Computed values

Calculations on MnRh₂Ir₅ (I4/mmm) with r²SCAN yield a shear modulus μ of 182 GPa, a Young modulus of 455 GPa, a Poisson's ratio σ of 0.25, a crystallographic density Dx of 18.2 g/cm³, a bulk modulus under hydrostatic loading of 305 GPa and a universal elastic anisotropy (AU) of 0.29.
With r²SCAN, we obtain for Zr₈C₅N₃ (R3̄m) a zirconium 4d density of states at the Fermi energy per eV per zirconium atom of 0.31, a carbon 2p density of states at the Fermi energy per eV per carbon atom of 0.13 and a nitrogen 2p density of states at the Fermi energy per eV per nitrogen atom of 0.12.